Computed values

Calculations on the (100) surface of Rb4GaI5 (space group I4) (5.6 Å film) with r²SCAN yield a valence band maximum below the vacuum level of 5.27 eV.
Calculations on Ni₆Zn₂Ge (101̄0) (space group #189) (5.9 Å thin film) with PBEsol+DMFT yield a largest long-lived d-shell local moment in the paramagnetic state of 0.272 μB, a largest instantaneous d-shell magnetic moment of 0.996 μB and a m*/m_band of 1.829.